ωB97M-V//ωB97X-D3(BJ) gives the gas-phase dissociation nPrSH⁻ (in loosely held pieces) → CH3CH2CH2S + H⁻ (parent molecule: 1-propanethiol) (remark: not checked against measurements; the ion is at best metastable) an energy of dissociation at 0 K of 2.24 eV.
ωB97M-V//ωB97X-D3(BJ) gives the gas-phase dissociation AsO2⁻ → AsO + O⁻ (remark: not checked against measurements) an energy of dissociation at 0 K of 5.60 eV.
ωB97M-V//ωB97X-D3(BJ) predicts that H atom loss from gas-phase TeH(SH)⁻ to give Te(SH)⁻ (remark: not checked against measurements) has an energy of dissociation at 0 K of 1.60 eV.
ωB97M-V//ωB97X-D3(BJ) predicts that the gas-phase dissociation Ni(CO)2(NMe3)⁺ → Ni(CO)2⁺ + NMe3 (remark: not checked against measurements; far from the other functionals; the double hybrid and the other functionals disagree) has an energy of dissociation at 0 K of 2.04 eV.